Calculated properties

1. adsorbate-free Cu (100) facet, surface Cu atom (bonded to 8 Cu, and to N of the adsorbate; 0.1 Å above the adsorbate-free surface's top heavy atom; one of 3 alike) beside intact adsorbed N2O, coverage 0.99 per nm²: r2SCAN on r2SCAN+rVV10 geometries (remark: at best metastable, as a reacted form is lower) Bader effective charge of copper in the ground state 0.22 e, final-state partial charge on Cu from Bader analysis, including the charge of the core hole 0.69 e, range of initial-state Cu 2p3/2 core-level shifts among like atoms (max − min) 0.26 eV